First-principles data

formula, space group, system, method, remark, result
diamond cubic Si, Fd-3m, "S on Si's site next to interstitial Ni, in its lowest form at each charge", HSE06, -, "P_min (q = 0), lowest principal value of the elastic dipole tensor P_ij (P > 0 for expansion) -4.5 eV; middle principal value of the elastic dipole tensor P_ij at q = 0 (positive = expands the crystal) -4.2 eV; largest principal value of the elastic dipole tensor in charge state 0 (positive for lattice expansion) 14.1 eV"
cubic Sc2O3, Ia-3, "interstitial N, in the lowest form on its migration path", r2SCAN, a rival form or path lies close; not checked against measurements, "P_min (q = +3, E_F at VBM), lowest principal value of the elastic dipole tensor P_ij (P > 0 for expansion) 12.6 eV; elastic dipole P_mid (intermediate eigenvalue, positive for outward expansion of the crystal), charge +3, E_F = VBM 15.7 eV; largest principal elastic dipole component, q = +3, Fermi level referenced to and set at the VBM (positive sign for lattice dilation) 15.8 eV"
rutile GeO₂, P4₂/mnm, "Ta on the Ge site, most favourable atomic arrangement for each defect charge", HSE06, not checked against measurements, "P_min (q = +1, E_F at VBM), lowest principal value of the elastic dipole tensor P_ij (P > 0 for expansion) 9.9 eV; elastic dipole P_mid (intermediate eigenvalue, positive for outward expansion of the crystal), charge +1, E_F = VBM 11.5 eV; largest principal elastic dipole component, q = +1, Fermi level referenced to and set at the VBM (positive sign for lattice dilation) 15.4 eV"
ZrSiO4, I41/amd, "interstitial Ge, in the lowest form on its migration path", HSE06, depends on the cell's size; a rival form or path lies close; not checked against measurements, "P_min (q = +4, E_F at VBM), lowest principal value of the elastic dipole tensor P_ij (P > 0 for expansion) 20.1 eV; elastic dipole P_mid (intermediate eigenvalue, positive for outward expansion of the crystal), charge +4, E_F = VBM 22.8 eV; largest principal elastic dipole component, q = +4, Fermi level referenced to and set at the VBM (positive sign for lattice dilation) 28.8 eV"
cubic CaF₂, -, "La in an interstitial position, in the most stable geometry along its diffusion pathway", PBEsol, not checked against measurements, "P_min (q = +3, E_F at VBM), lowest principal value of the elastic dipole tensor P_ij (P > 0 for expansion) 21.4 eV; elastic dipole P_mid (intermediate eigenvalue, positive for outward expansion of the crystal), charge +3, E_F = VBM 21.4 eV; largest principal elastic dipole component, q = +3, Fermi level referenced to and set at the VBM (positive sign for lattice dilation) 23.1 eV"
alpha-Al₂O₃, -, "La on the Al site next to Ca on the Al site, most favourable atomic arrangement for each defect charge", HSE06, the supercell may bias an open shell's anisotropy; not checked against measurements, "P_min (q = 0), lowest principal value of the elastic dipole tensor P_ij (P > 0 for expansion) 30.8 eV; middle principal value of the elastic dipole tensor P_ij at q = 0 (positive = expands the crystal) 50.2 eV; largest principal value of the elastic dipole tensor in charge state 0 (positive for lattice expansion) 57.7 eV"
wurtzite BeO, P63mc, "Li on Be's site next to interstitial H, in its lowest form at each charge", HSE06, not checked against measurements, "P_min (q = +1, E_F at VBM), lowest principal value of the elastic dipole tensor P_ij (P > 0 for expansion) 6.8 eV; elastic dipole P_mid (intermediate eigenvalue, positive for outward expansion of the crystal), charge +1, E_F = VBM 7.4 eV; largest principal elastic dipole component, q = +1, Fermi level referenced to and set at the VBM (positive sign for lattice dilation) 16.0 eV"
monoclinic HfO2, P21/c, "Ba on Hf's site next to N on O's site, in its lowest form at each charge", DD-r²SCAN, not checked against measurements, "P_min (q = -1, E_F at VBM), lowest principal value of the elastic dipole tensor P_ij (P > 0 for expansion) 21.5 eV; elastic dipole P_mid (intermediate eigenvalue, positive for outward expansion of the crystal), charge -1, E_F = VBM 24.4 eV; largest principal elastic dipole component, q = -1, Fermi level referenced to and set at the VBM (positive sign for lattice dilation) 36.4 eV"